With transition-state theory on ωB97M-V//PBE0-D3(BJ), we obtain for the gas-phase reaction Sc(OMe)3 + NH3 → Sc(NH2)(OMe)2 + MeOH (remark: not checked against measurements; the saddle lies below the separated products; the reactants first form a complex; the barrier from the reactants' complex may be much higher) a log10(k_obs/s⁻¹) under pseudo-first-order conditions, 100 Pa co-reactant, 200 °C of 0.0.
Calculations on the gas-phase reaction Y(Me-amd)3 + H2O → Y(OH)(Me-amd)2 + HMe-amd (Me-amd: N,N'-dimethylacetamidinato) with transition-state theory on PBE0-D3(BJ) (remark: not checked against measurements; the saddle lies below the separated products; the reactants first form a complex; the barrier from the reactants' complex may be much higher) yield a log10(k_obs/s⁻¹) under pseudo-first-order conditions, 100 Pa co-reactant, 400 °C of 6.8.
With transition-state theory on CCSD(T)//PBE0-D3(BJ), we obtain for the gas-phase reaction RuI3 + NH3 → RuI2(NH2) + HI (remark: not checked against measurements; the saddle lies below the separated products; the program warned about an electronic state; the products need a change of spin; the barrier from the reactants' complex may be much higher) a log10(k_obs/s⁻¹) under pseudo-first-order conditions, 100 Pa co-reactant, 200 °C of -5.9, a log10(k_obs/s⁻¹) under pseudo-first-order conditions, 100 Pa co-reactant, 300 °C of -4.2 and a log10(k_obs/s⁻¹) under pseudo-first-order conditions, 100 Pa co-reactant, 400 °C of -3.1.
Calculations on the gas-phase reaction La(Me-amd)3 + H2O → La(OH)(Me-amd)2 + HMe-amd (Me-amd: N,N'-dimethylacetamidinato) with transition-state theory on ωB97M-V//PBE0-D3(BJ) (remark: not checked against measurements; the saddle lies below the separated products; the reactants first form a complex; the barrier from the reactants' complex may be much higher) yield a log10(k_obs/s⁻¹) under pseudo-first-order conditions, 100 Pa co-reactant, 400 °C of 6.3.
Calculations on the gas-phase reaction Fe(iPr-amd)2 + NH3 → Fe(NH2)(iPr-amd) + HiPr-amd (iPr-amd: N,N'-diisopropylacetamidinato) with transition-state theory on r2SCAN-D4//PBE0-D3(BJ) (remark: not checked against measurements; the saddle lies below the separated products; the reactants first form a complex; the barrier from the reactants' complex may be much higher) yield a log10(k_obs/s⁻¹) under pseudo-first-order conditions, 100 Pa co-reactant, 200 °C of 1.6.